Formula	Space group	Case	expt.	Theory	Remark	Result
Se1 Te1 Zn2	P3m1	at 2 GPa	-	Stillinger-Weber (force field)	without LO-TO splitting	highest Γ-point phonon frequency 322 cm⁻¹
NbMo2GeSi5	Cm	-	-	r²SCAN	-	avg. NN distance at the Nb site (10 neighbors) 2.662 Å
Mn5FeGe2	Amm2	+3% shear strain between [100] and [010]	-	DFT-LDA	-	magnetization M 1.17 μB/atom
Ge4 Si3 Sn1	P-4m2	+0.8% uniaxial strain along [001]	-	r²SCAN	-	lowest q = 0 optical phonon frequency ν_opt (minus sign if imaginary) 62.61 cm⁻¹
Al2 Ga2 Ge1 O8	Cm	-2% uniaxial strain along [001]	-	GGA-PBEsol	-	cell parameter a 11.96 Å; unit-cell edge length b 2.980 Å; c 9.111 Å; crystallographic density Dx 4.848 g/cm3; mean NN distance 1.825 Å; distance from oxygen to the closest atom in its first coordination shell 1.765 Å
S7 Se1 Sn4	Pm	-3% uniaxial strain along [100]	-	SevenNet-l3i5+D3(BJ) (machine-learned potential)	-	energy relative to the unstrained structure 6.374 meV atom⁻¹; axial stress under uniaxial loading (tensile positive) -2.925 GPa
As2 Ga3 P1	Imm2	-	-	GGA-PBE	-	formation energy per atom -0.36 eV atom⁻¹
Bi2 O3	Fdd2	-	Bi2 O3 (α (bismite), P21/c): density = 9.371 g/cm³ (X-ray)	GGA-PBEsol	-	cell parameter a 10.86 Å; unit-cell edge length b 16.96 Å; c 3.554 Å; crystallographic density Dx 9.459 g/cm3; mean NN distance 2.217 Å; distance from oxygen to the closest atom in its first coordination shell 2.212 Å